First-principles data

Li8Se3O [Pm-3m] | PET-OMAD-S+D3(BJ) (machine-learned potential) (remark: doubtful: the cell and its end members may not have kept one structure) | ΔH_mix relative to Li2O (Fm-3m) and Li2Se (Fm-3m) 111.6 meV atom⁻¹